DFT results

1. Si [Fd-3m], in compression along [111], other stresses relaxed: r²SCAN true compressive stress at 0.8% compression 1.55 GPa, true compressive stress at 2% compression 3.93 GPa, true compressive stress at 4% compression 7.97 GPa, true compressive stress at 6% compression 12.1 GPa, true compressive stress at 8% compression 16.0 GPa, true compressive stress at 10% compression 19.6 GPa
2. OH-terminated amorphous HfO2 (6.7 OH nm⁻²), inhibitor layer of diethyl sulfide (bound by Et2S → Et2S*), A = 1.19 nm², θ = 0.8 molecules nm⁻²: r2SCAN+rVV10 (remark: one patch of a glass that a learned potential made; this layer may not form) highest occupied level of the slab relative to vacuum -5.41 eV, lowest unoccupied level of the slab relative to vacuum -1.10 eV
3. Ca+Si co-substituted rocksalt AlN (cation-site fractions: 8.33% Ca, 8.33% Si), unstressed, disorder represented by a single Al40Ca4Si4N48 quasirandom cell: HSE06 on r2SCAN+rVV10 geometries (remark: the same calculation in r2SCAN+rVV10 missed its lab check) energy above the wurtzite phase 341.2 meV per formula unit
4. layered hexagonal phase of GaN with a lanthanum cation fraction of 16.7%, constrained to stay flat, ε_xx = ε_yy = +2% referred to the wurtzite phase's (0001) plane, one SQS realization, Ga40La8N48: PBEsol (remark: not checked against measurements) a-axis lattice parameter 3.382 Å, cell parameter c 5.180 Å
5. amorphous indium-zinc oxide (1:2 In:Zn), Zn atom (bonded to 4 O; 2.49 Å from the defect) at interstitial H (charge -1; as a hydroxyl; nearest metals Zn at 2.5 Å, Zn at 2.5 Å, Zn at 2.7 Å, In at 2.9 Å and Zn at 3.1 Å): r²SCAN (remark: such values missed their lab check; a learned potential made the glass; it may ionize in a larger cell; metals trap two of the electrons, and in HSE06 such forms are almost never as stable as charge +1; includes a lasting rearrangement of the glass; the sign means little, as η is near 1) ⁶⁷Zn quadrupolar coupling constant C_Q -14.6 MHz, quadrupole asymmetry parameter η 0.90
6. the aqueous cleavage of the Si-H bond of SiH(SiH3)2-H (a cluster model of silicon) by H2F3⁻, 3 further explicit waters, etchant at 1 mol/L, associative path: ωB97M-V/SMD//B3LYP-D4 (remark: this method missed its lab check; the change with temperature is unreliable) overall free-energy barrier ΔG‡ (80 °C, largest climb from the reactants or any earlier minimum) 90.1 kJ/mol, decadic logarithm of the Eyring–Polanyi rate per bond in s⁻¹ at 80 °C with etchant at 1 mol dm⁻³ -0.5
7. clean Si0.75Ge0.25(001)-2×1, band of the Si-H stretch of SiH bonded to Ge and two Si (one mode per cell) at the reacting site after the step SiH4(g) → SiH3* + H* (at the two atoms of one dimer (bare Si and bare Si)), 2.4 nm² cell: rev-vdW-DF2 (remark: the product may have lower forms) harmonic frequency 2074 cm-1
8. WSi2 [I4/mmm], free-standing 1.78 nm thick (101) film, 18 atomic layers, both faces Si-terminated and cut 0.99 Å above the next W layer, 300 K, current along [010], by projection on atomic spheres: r²SCAN proportion of the total ballistic conductance G_bal in atomic plane 7 from the top (a plane of silicon) 0.6 %, proportion of the total ballistic conductance G_bal in atomic plane 8 from the top (a plane of tungsten) 7.7 %, proportion of the total ballistic conductance G_bal in atomic plane 9 from the top (a plane of silicon) 0.5 %
9. gas-phase reaction Ni(Me-amd)2 → Ni(CH3NC(CH3)NCH2) + HMe-amd, HMe-amd: N,N'-dimethylacetamidine, Me-amd: N,N'-dimethylacetamidinate: r2SCAN+rVV10//PBE0-D3(BJ) (remark: the same calculation in ωB97M-V missed its lab check on main-group barriers; the saddle lies below the separated products; a bond opens before this saddle, over an unknown barrier) Eyring activation enthalpy at 298 K (single step) 193.5 kJ/mol
10. gallium nitride [F-43m], substitutional Bi on the N site at the (111) intrinsic stacking fault, net charge 0 e: PBEsol on r2SCAN geometries (remark: not checked against measurements) segregation energy at the site closest to the fault plane (negative = bound) 0.089 eV, ΔE_seg (most favorable site near the fault, negative = segregation favored) -0.036 eV
11. MgO [Fm-3m], B on Mg's site next to a vacancy of O, in its lowest form at each charge: HSE06 (remark: not checked against measurements) (+1/+2) double donor level above the valence band 3.86 eV, linear pressure coefficient of ε(+2/+1) − E_VBM -16 meV/GPa, d[E_C − ε(+2/+1)]/dP 80 meV/GPa
12. the fcc Rh(111) / about 5 Å of melt-quenched TaN / fcc Rh(111) junction, the lowest in energy of 3 small samples, listed from the bottom up, close-packed rows parallel, the two leads aligned: r2SCAN + Landauer transport (remark: this method missed its lab check on sharp joins of pure metals; a learned potential made the glass; it has moments that may be an artifact) specific resistance 3.29 fΩ m², mean probability of electron backscattering at the interface 87.9 %, area-normalised Landauer conductance, G/A 0.2676 ×10¹⁵ S/m²
13. IGZO [P2/m], Zn antisite on the In site, Ga and Zn ordered in rows, charge 0, spin 1/2, on the In site with 6 O at a mean 2.19 Å, about C2h symmetry, nucleus: O with 1 Ga at 1.90 Å and 2 In at 2.16 Å, 2.82 Å from the atom with the most spin, mean of 2 alike: r2SCAN on HSE06 geometries (remark: in a test radical the isotropic part was over 25% off the all-electron value) ¹⁷O hyperfine coupling (A_xx + A_yy + A_zz)/3 4.03 MHz, anisotropic ¹⁷O hyperfine coupling constant b (A∥ = a + 2b) 0.17 MHz
14. ethylcyclopentadiene dehydrogenation (EtCpH* → EtCp* + H*) on Ir(111), EtCpH: 1-ethylcyclopentadiene: optB88-vdW//rev-vdW-DF2 (remark: the same calculation in rev-vdW-DF2 missed its lab check) reaction barrier measured from the adsorbed reactant 0.76 eV, saddle-point energy with respect to the gaseous reactant -1.70 eV
15. wurtzite aluminum nitride, O substitutional on N, charge 0, spin 1/2, about Cs symmetry, nucleus: Al with 4 N at 1.87 to 1.90 Å, 3.12 Å from the atom with the most spin, mean of 2 alike: r2SCAN on HSE06 geometries (remark: this charge is never the stable one; the isotropic part lacks core polarization) isotropic component of the aluminum-27 hyperfine interaction 34.6 MHz, ²⁷Al dipolar hyperfine coupling b (A_∥ = a_iso + 2b) 1.61 MHz
16. 180° DW on (21-30) in wurtzite-type Al0.870B0.130N, IDB* with kinks 2.5 u.c. apart, migration step = shift of the existing kinks, one random sample, N = 216 sites: PBEsol on r2SCAN+rVV10 geometries (remark: not checked against measurements) domain wall formation energy per unit area 294 mJ/m²